Simulation summary

Crystal; Symmetry; Case; Method; Remark; Result; experiment
SrCaZrCrO6; No. 47; -; DFT-PBEsol; -; volume 12.3 Å³/atom; -
Fe2CoNi; No. 187; -; EAM (force field); -; "elastic constant C44 40.45 GPa; Poisson's ratio (Hill average) 0.363; longitudinal speed of sound in a polycrystal 4.928 km/s; transverse speed of sound in a polycrystal 2.283 km/s; elastic Debye temperature 341.3 K"; -
SnHfS4; P3m1; -; optB88-vdW; doubtful: it includes the strain energy of another functional's geometry; formation energy -1.14 eV/atom; -
Nb3ReS4Se4; P3m1; -; DFT (LDA); -; density of states within about 0.4 eV of the Fermi level 0.675 states/eV per atom; -
alpha-manganese telluride; No. 194; biaxially strained by +2.4% in the (0001) plane; SCAN; -; magnetic moment 0.00 μB/atom; -
dicobalt silicide (Co2Si); No. 225; ferromagnetically ordered; revPBE; doubtful; "density of states within about 0.4 eV of the Fermi level 1.258 states/eV per atom; spin polarisation near the Fermi level -26.95 %"; -
ordered W0.5Mo0.5As0.5P0.5; No. 25; +1.5% axial strain in the [010] direction; PET-OMat-S (machine-learned potential); -; "energy relative to the unstrained cell 3.446 meV/atom; uniaxial stress, positive in tension 4.255 GPa"; -
VAl2; No. 139; -; DFT-PBE; not the ground state; "density of states within about 0.2 eV of the Fermi level 0.939 states/eV per atom; mean Fermi velocity 2.757 10⁵ m/s; spin polarisation near the Fermi level 27.04 %; largest spin moment on one atom 0.511 μB"; -
ordered Ga0.75Al0.25N; No. 6; +4.5% shear, axes [010] and [001]; HSE06@PBE; -; calculated band gap 3.60 eV; Ga0.75Al0.25N (alloy): optical gap 4.2 eV (film, nanostructure, 10 K, approximate absorption edge, waveguide layer in GaN quantum dot heterostructure, photoluminescence excitation)
ordered Sb2Se1.5Te1.5; No. 12; -; PBE+D3(BJ); -; calculated band gap 0.00 eV; Sb2Se1.5Te1.5 (alloy): optical gap 0.09 eV (optical properties)
ordered Sn0.5Ge0.25Si0.25O2; No. 65; -; DFT-PBE; doubtful; mean electronic relative permittivity 4.494; -
ordered MoS0.5Se1.5; No. 187; -; HSEsol; -; calculated smallest direct gap 1.305 eV; -
ordered Mg0.5Cd0.25Zn0.25O; No. 6; biaxially strained by +1.6% in the (001) plane; GW (G₀W₀@PBE); -; calculated smallest direct gap 2.414 eV; -
Pd3Ni3GeSi2; P-6; -; revTPSS; -; volume 12.6 Å³/atom; -
YRe2SiC; Cmcm; -1.5% uniaxial strain along [100]; DFT-PBEsol; -; volume 15.2 Å³/atom; -
B20 RuGe; -; -; PET-MAD-S 1.6 (machine-learned potential); without LO-TO splitting; highest zone-center phonon 289 cm-1; -
BiSbS4; No. 187; -; PBE+D3(BJ); -; "density 5.623 g/cm³; mean distance to the nearest neighbour 2.753 Å; lattice constant a 3.751 Å; lattice constant c 11.12 Å; mean distance from the Sb site to its 6 nearest neighbours 2.726 Å"; -
rhombohedral antimony; -; biaxially strained by -1% in the (0001) plane; DFT-PBE; -; lowest optical phonon at the zone centre (negative if imaginary) 117.8 cm⁻¹; -
Li2CrF6; No. 136; +0.5% axial strain in the [001] direction; vdW-DF-C09; -; magnetic moment 0.22 μB/atom; -
Li5Fe7O12; No. 5; -; DFT-r2SCAN; -; magnetic moment 0.54 μB/atom; -
Co3Ni; P2/m; -; DFT-PBEsol; -; formation energy -0.01 eV/atom; -
MgHf11Si8; No. 83; -; PET-OMat-S (machine-learned potential); without LO-TO splitting; highest zone-center phonon 414 cm-1; -
GaBP2; No. 115; -; DFT (LDA); -; volume 15.4 Å³/atom; -
In4P2BiSb; No. 8; -; PET-MAD-S 1.6 (machine-learned potential); -; formation energy -0.19 eV/atom; -
YLaTa2O8; No. 5; -; MACE-MPA-0 (machine-learned potential); without LO-TO splitting; highest zone-center phonon 774 cm-1; -
BC8 tin; -; -; WC; -; calculated band gap 0.00 eV; Sn (α): band gap 0.0 eV (300 K, direct)
NbSTe; R3m; -; PBE+D3(BJ); -; "density of states within about 0.2 eV of the Fermi level 0.968 states/eV per atom; mean Fermi velocity 2.199 10⁵ m/s"; -
InS; R3m; on the lattice of InSe; HSE06@PBE; -; calculated smallest direct gap 0.844 eV; unstrained InS (β, orthorhombic): smallest direct gap 2.58 eV
Sr2RuNbO6; C2/m; -1.6% biaxial strain in the (001) plane; DFT-PBEsol; -; "lattice constant a 9.526 Å; lattice constant b 5.490 Å; lattice constant c 5.659 Å; density 6.347 g/cm³; mean distance to the nearest neighbour 2.091 Å; shortest distance from Sr to its first shell of neighbours 2.570 Å"; -
Zr3TeSe3S2; No. 146; -; PET-OMAD-S (machine-learned potential); -; volume 25.0 Å³/atom; -
ordered Zr0.25Ti0.75Si; No. 6; -1.2% axial strain in the [100] direction; PET-OMAD-S (machine-learned potential); -; volume 15.2 Å³/atom; -
AlWCAs; No. 156; -; PET-OMAD-S (machine-learned potential); without LO-TO splitting; highest zone-center phonon 592 cm-1; -